{"formula": "F interstitial defect in amorphous InGaZnO4", "case": "-1 charge state, F as fluoride coordinated to two In atoms at 2.08 and 2.15 Å", "xc": "DFT (r2SCAN)", "remark": "a learned potential made the glass", "maximum harmonic wavenumber ν̃_max of the defect atoms, host held fixed [cm^-1]": 479, "net charge on that F (Bader partitioning) [e]": -0.79}